{"compound": "LiCl", "space_group": "#71", "system": "selenium on the chlorine site (Se_Cl), biaxial ε_∥ = +1.6% on (110), doping level 1/16", "measured": "undoped LiCl (NaCl structure, Fm-3m): band gap 9.4 eV", "method": "r2SCAN+D4", "calculated largest energy gap near the Fermi level [eV]": 5.055, "calculated E_gap (HOMO-LUMO) [eV]": 0.781}
{"compound": "rhombohedral Al4C3", "system": "neutral carbon monovacancy (V_C) (6-fold site), biaxially strained by +1.5% in the (0001) plane, cell of 49 atoms", "measured": "undoped Al4C3 (R-3m): band gap 2.0 eV (approximate value)", "method": "DFT-PBEsol", "calculated largest energy gap near the Fermi level [eV]": 0.567, "calculated E_gap (HOMO-LUMO) [eV]": 0.220}